Task: estimate the r2SCAN result for oxygen vacancy in amorphous mixed Ga–Zn oxide, metal ratio Ga:Zn = 5:1 (174-atom sample no. 1) (remark: a learned potential made the glass; not checked against measurements; the RPA puts such levels lower in energy; corrected for the glass's own relaxation).
Answer: transition level below conduction band (+2/0, between each charge's most stable site) 0.00 eV

Task: estimate the r2SCAN+rVV10 result for an inhibitor layer of 1,2-ethanedithiol (bound by ethanedithiol + OH* → C2H5S2* + H2O) on amorphous Al2O3 with 7.2 OH per nm² (1.11 nm² cell, 0.9 molecules per nm²) (remark: one patch of a glass that a learned potential made; the slab has a lower form).
Answer: fraction of the surface covered by the molecules' van der Waals spheres 0.28, diameter of the widest opening 7.8 Å and mean height of the molecules' top atoms above the surface 2.9 Å

Q: What does transition-state theory on optB88-vdW//r2SCAN+rVV10 give for the reaction AlEt3 → AlEt2* + Et* (AlEt3 = triethylaluminium) on pristine W(110) (1.13 nm² cell, gas at 10 Pa) (remark: r2SCAN+rVV10 missed its lab check on sticking probabilities; a lower path may exist; a lower, reacted state exists; the saddle may be that of another motion)?
A: The log10 of the net rate per site in s⁻¹, ignoring competing reactions (150 °C) is 4.4, the log10 of the net rate per site in s⁻¹, ignoring competing reactions (250 °C) is 4.3, the log10 of the net rate per site in s⁻¹, ignoring competing reactions (350 °C) is 4.0 and the log10 of the net rate per site in s⁻¹, ignoring competing reactions (450 °C) is 2.9.

Task: estimate the r2SCAN + transition-state theory with a kT/h prefactor result for a near-interface Si dangling bond with two O and one Si back-bonds at SiO2 on Si(111) (1.4 Å into the amorphous SiO2 from interface 1, total charge +1, reaction: Si-H + H on an anion → bare Si + H2) (remark: one path at one site in one model; the reactants have a lower arrangement; the same calculation in HSE06 missed its lab check).
Answer: log10 of the zero-point-corrected forward rate per second (at 125 °C) 7.4 and log10 of the zero-point-corrected forward rate per second (at 400 °C) 9.9

Task: estimate the HSE06+D3(BJ)//r2SCAN+rVV10 result for the GaAs(110)-supported Cu_6 cluster (bare support) (lowest form found, unreacted with the surface) (remark: the same calculation in r2SCAN+rVV10 missed its lab check; an atom lies within the surface; a larger cell may hold a lower, longer shape; rests on an intact structure that is metastable against reacting with the surface).
Answer: binding energy per atom against isolated adatoms (positive if bound) 0.71 eV, binding energy per atom against free atoms (positive if bound) 2.83 eV and energy to split into adsorbed clusters of 4 and 2 atoms 0.16 eV

Q: What does harmonic transition-state theory on r2SCAN+rVV10//rev-vdW-DF2 give for AlClI3* → AlClI2* + I* on Al/Rh-terminated RhAl(110) (remark: the same calculation in rev-vdW-DF2 missed its lab check on barriers; the saddle is mainly another motion than the bond's breaking; further bonds break past the saddle)?
A: The log10 of the forward rate constant in s⁻¹ (200 °C) is 11.2, the log10 of the forward rate constant in s⁻¹ (300 °C) is 11.3 and the log10 of the forward rate constant in s⁻¹ (400 °C) is 11.5.

Task: estimate the r2SCAN+rVV10 result for 2D MoS2 (one monolayer thick) after uptake of 1.4 F atoms per nm² (1.40 nm² cell).
Answer: mean Bader charge before the modification (surface S bonded to 2 F of the added atoms) -0.66 e, mean Bader charge after the modification (surface S bonded to 2 F of the added atoms) 0.47 e, mean length of the intact back bonds to Mo before the modification (surface S bonded to 2 F of the added atoms) 2.403 Å and mean length of the intact back bonds to Mo after the modification (surface S bonded to 2 F of the added atoms) 2.423 Å

Q: What does HSE06-D3//r2SCAN+rVV10 give for AlMe3 adsorbed on amorphous SiO2 with 4.1 OH per nm² (coverage 0.69 per nm², intact) (remark: the same calculation in r2SCAN+rVV10 missed its lab check; one small patch, and a learned potential made the glass; the surface is metastable, as it has a lower form; at best metastable, as a reacted form is lower in r2SCAN+rVV10)?
A: The adsorption energy (against half a free Al2Me6 molecule) is -0.58 eV.

Q: What does ωB97X-D3(BJ) give for gaseous TeOCl (name: chlorooxotellurium)?
A: The Te-O distance is 1.789 Å, the Te-Cl distance is 2.325 Å and the Cl-Te-O angle is 104 degrees.

Task: estimate the HSE06 result for a Cu dopant on a Ga site in monoclinic gallium oxide (charge -1, spin 1/2, on the Ga site with 6 O at a mean 2.00 Å, about C1 symmetry, nucleus: O with 2 Ga at 1.82 Å and 1 Cu at 1.95 Å, 1.95 Å from the atom with the most spin).
Answer: net p spin on the atom (in its PAW sphere) 0.036 electrons

Q: What does r2SCAN molecular dynamics give for one impact of a neutral 5 eV F atom on pristine Mo(110) (incident along the normal, aimed at a point 0.1 Å from the highest Mo atom, on a line that passes 0.10 Å from Mo at the top and 1.47 Å from Mo 2.1 Å below the top, slab at 0 K, depths below the host's highest atom, negative above it) (remark: the total energy wasn't well conserved; one trajectory, not a mean)?
A: The kinetic energy of the slab (at 75.1 fs) is 1.15 eV.

Task: estimate the HSE06 result for B on C's site next to N on C's site in C [Fd-3m] (in its lowest form at each charge).
Answer: transition level above the valence band top at a hydrostatic volume change of -1.5% (0/-1) 4.964 eV, transition level above the valence band top at a hydrostatic volume change of +1.5% (0/-1) 4.783 eV, transition level above the valence band top at -2% biaxial strain in the (001) plane in the most favourable orientation (0/-1) 4.876 eV, transition level above the valence band top at +2% biaxial strain in the (001) plane in the most favourable orientation (0/-1) 4.369 eV, transition level above the valence band top at -1% strain under uniaxial stress along [110] in the most favourable orientation (0/-1) 4.798 eV and transition level above the valence band top at +1% strain under uniaxial stress along [110] in the most favourable orientation (0/-1) 4.670 eV

Q: What does PBEsol ΔSCF on r2SCAN+rVV10 geometries give for an F atom (bonded to Si of the surface; F-surface Si 1.61 Å) of reacted XeF2 (split into Xe (with no bond to the surface) and 2 × F (on Si)) on Si3N4 (amorphous, 4.3 NH2 + 4.3 NH per nm²) (coverage 0.86 per nm²) (remark: not checked against measurements; one small patch, and a learned potential made the glass; the surface is metastable, as it has a lower form; other products may be lower)?
A: The core-level F 1s binding-energy shift (relative to F bonded to Xe in gaseous XeF2) is -1.16 eV.

Task: estimate the r2SCAN result for an O atom (bonded to 1 In and 2 Ga; 3.90 Å from the defect) at interstitial H (charge +1; as a hydroxyl; nearest metals Zn at 2.4 Å, In at 2.7 Å, Ga at 2.8 Å, In at 2.8 Å and Zn at 3.0 Å) in amorphous In-Ga-Zn-O (In:Ga:Zn = 5:1:3) (remark: such values missed their lab check; a learned potential made the glass).
Answer: quadrupole coupling C_Q of ¹⁷O 5.59 MHz and field-gradient asymmetry η 0.48

Q: What does ωB97M(2) with measured sublimation enthalpies and rev-vdW-DF2's formation energy of the solid give for the reaction Ta((CH3)3CN)(N(CH3)2)3(g) + 3 Al(CH3)3(g) → Al3Ta(s) + CH3C(CH2)CH3(g) + 3 CH3NCH2(g) + 4 C2H4(g) + HCN(g) + 7 H2(g) (remark: the same calculation in ωB97M-V missed its lab check)?
A: The reaction enthalpy at 298 K is 9.90 eV.

Q: What does ωB97M-V/SMD//B3LYP-D4 with no outer waters give for aqueous [Sn(C2O4)(OH)2(H2O)2] (octahedral, singlet, ligand bound by 2 carboxyl O; ligand, in any protonation state: oxalate)?
A: The HOMO energy is -10.369 eV, the LUMO energy (may be a diffuse state) is 0.115 eV, the continuum solvation energy is -235.7 kJ/mol and the dipole moment is 16.94 D.

Q: What does HSE06 on r2SCAN geometries give for the 3C polytype of SiC (F-43m) with arsenic substituting for 3.12% of the silicon at a dopant density of 1.5×10²¹ cm⁻³ (periodic array of neutral dopants, at the undoped r2SCAN lattice, no spin-orbit coupling) (remark: this method missed its lab check)?
A: The optical effective mass (undoped host with as many electrons in rigid bands) is 0.362 m_e and the unscreened plasma energy (undoped host with as many electrons in rigid bands) is 2.40 eV.

Q: What does rev-vdW-DF2 give for Rh(CH2CHCH)(CO)2 adsorbed on Rh(111)?
A: The net Bader charge on the adsorbate is -0.35 e, the work function change on adsorption (one adsorbate per 1.01 nm²) is -0.21 eV and the highest harmonic wavenumber of the adsorbate is 3101 cm-1.

Task: estimate the TASK result for an O vacancy near the SiO2/Si3N4 interface (5.2 Å into the amorphous SiO2 from interface 2, at a site bonded to 2 Si) (remark: one site in one model; one charge is only metastable; not converged with the cell's size; the same calculation in HSE06 missed its lab check).
Answer: transition level above valence band of amorphous Si3N4 (+2/0) -0.10 eV

Task: estimate the HSE06 on r2SCAN geometries result for an In atom (bonded to 5 O; 2.75 Å from the defect) at an O vacancy holding two H (charge +2; as one H on metal and a hydroxyl; the missing O was bonded to 3 In and 1 Zn; nearest metals Zn at 1.9 Å, In at 2.2 Å, In at 2.2 Å, In at 2.7 Å and Zn at 3.3 Å) in In-Zn-O in the amorphous phase (In:Zn at. ratio 1:1) (remark: such values missed their lab check, which had only other elements; a learned potential made the glass; the structure isn't a minimum in HSE06).
Answer: quadrupole coupling C_Q of ¹¹⁵In 308 MHz

Q: What does r2SCAN + Boltzmann transport with a constant relaxation time give for hexagonal ScBe5 [P6/mmm, No. 191] (r2SCAN structure) (remark: this method missed its lab check on Hall coefficients for a constant mean free path)?
A: The ordinary weak-field Hall coefficient at 295 K (negative if electron-like) (field along a) is 2.04 ×10⁻¹⁰ m³/C, the ordinary weak-field Hall coefficient at 295 K (negative if electron-like) (field along c) is 0.924 ×10⁻¹⁰ m³/C and the ordinary weak-field Hall coefficient at 295 K (negative if electron-like) (averaged over directions) is 1.67 ×10⁻¹⁰ m³/C.

Q: What does rev-vdW-DF2 give for the reaction Sc(MeCp)3* → Sc(MeCp)2* + (MeCp)* on Al/Sc-terminated Al3Sc(111) (remark: this method puts whole depositions too far uphill)?
A: The reaction energy (each species adsorbed separately) is -0.78 eV.

Q: What does r2SCAN+rVV10 give for O-doped Ir(111)/bilayer graphene coincidence interface (one solute atom per 0.83 nm², matched at 13:16 surface cells, rotated by 13.9°, graphene strained by -0.5% and -0.5%) (remark: the same calculation in r2SCAN missed its lab check; an idealized interface, with no sites tried inside the graphene)?
A: The Rice-Wang change in the work of separation per solute atom (negative if embrittling) (solute on the graphene fracture surface) is 2.88 eV and the change in the work of separation per area (solute on the graphene fracture surface) is 0.56 J/m².

Q: What does ωB97M-V//PBE0-D3(BJ) give for the gas-phase reaction Pd(acac)2 → Pd(acac) + acac (acac: acetylacetonato) (remark: not checked against measurements; unsure, as CCSD(T) disagrees)?
A: The bond dissociation enthalpy at 298 K is 323.4 kJ/mol, the Gibbs energy of reaction at 298 K and 1 bar is 253 kJ/mol, the Gibbs energy of reaction at 500 K and 1 bar is 203 kJ/mol and the Gibbs energy of reaction at 700 K and 1 bar is 153 kJ/mol.

Q: What does rev-vdW-DF2 give for CH3C(CH2)OH adsorption on Si-terminated MnP-type RhSi(011), axes ordered b < a < c (remark: this method missed its lab check on binding energies)?
A: The harmonic free energy of adsorption at 10 Pa (200 °C) is 0.15 eV, the harmonic free energy of adsorption at 10 Pa (300 °C) is 0.41 eV and the harmonic free energy of adsorption at 10 Pa (400 °C) is 0.67 eV.

Q: What does ωB97M-V/SMD//B3LYP-D4 give for the first transition state in the aqueous oxidation of the Si-Si bond of Si(OH)F2-SiH3 (a cluster model of silicon) by HO2⁻ (3 further explicit waters, etchant at 1 mol/L, multistep oxidation; at this point: Si-O forms and 2 H transfers)?
A: The Si-Si Wiberg bond order (bond to the leaving group) is 0.92, the intrinsic atomic orbital charge on the central Si is 1.62 e, the intrinsic atomic orbital charge on the leaving Si is 0.32 e and the Si-O Wiberg bond order (forming bond) is 0.05.

Q: What does HISS give for a Si dangling bond (backed by two Si and one O) with B in place of the Si near the interface of HfO2 on Si(001) (0.6 Å into the Si from interface 2, the lower (001) face of Si against HfO2) (remark: one site in one model; not checked against measurements)?
A: The passivation reaction energy (negative if exothermic) exchanging atoms with α-rhombohedral B and Si (Fermi level at mid-gap of Si) is -0.38 eV.

Task: estimate the r2SCAN ΔSCF result for a Ti atom (bonded to 4 N at 2.00 to 2.12 Å and 1 O at 2.17 Å; 2.3 Å from the defect's centre; in the electrode's outer plane) at an N vacancy (in the electrode's outer plane) in a stack of amorphous HfO2 sandwiched between TiN(001) electrodes (remark: atoms' shifts narrowly missed their lab check; one small model of the interface; the stack has a lower, rebuilt form).
Answer: core-level Ti 2p3/2 binding energy (from the Fermi level, calibrated to one measured line) 454.94 eV and core-level Ti 2p binding-energy shift (relative to the mean line inside the electrode without the defect) -0.24 eV

Task: estimate the HISS result for vacant O site near the junction of GeO2 with the (001) surface of Ge (0.6 Å into the amorphous GeO2 from interface 1, total charge 0, reaction: Ge-Ge + HF → Ge-F + H-Ge) (remark: one path at one site in one model; the bonds that change differ from those named; may include a change elsewhere in the stack; the products have a lower arrangement; not checked against measurements).
Answer: energy of the final state relative to the neutral site alone and HF in the gas -1.04 eV

Q: What does r2SCAN on r2SCAN+rVV10 geometries give for an O atom (bonded to H and C, and to Ir of the surface) of intact adsorbed MeOH on bare Ir(111) surface (coverage 0.98 per nm²)?
A: The Bader charge of O (ground state) is -1.16 e, the Bader charge of O (with the core hole, counting its charge) is -0.81 e and the adsorbate's gain of Bader electrons with the core hole (which overstates the charge transfer) is 0.41.

Task: estimate the r2SCAN + Boltzmann transport with a constant mean free path result for CrB-type scandium monosilicide [Cmcm, No. 63] (r2SCAN structure, axes c < a < b) (remark: not checked against measurements).
Answer: transverse orbital magnetoresistance Δρ/ρ (averaged over three axes, with field times mean free path at 100 T nm) 0.60 %, transverse orbital magnetoresistance Δρ/ρ (averaged over three axes, with field times mean free path at 1000 T nm) 27 %, longitudinal orbital magnetoresistance Δρ/ρ (averaged over three axes, with field times mean free path at 100 T nm) 0.34 % and longitudinal orbital magnetoresistance Δρ/ρ (averaged over three axes, with field times mean free path at 1000 T nm) 15 %

Task: estimate the rev-vdW-DF2 result for the transition state for diffusion of B into the Pt(111) surface (2.1 B atoms/nm², between its most stable site on the surface and that up to 2.15 Å deep).
Answer: height of B above the clean surface's top atoms 0.18 Å, distance from B to the nearest Pt 2.01 Å and Bader charge of B 0.66 e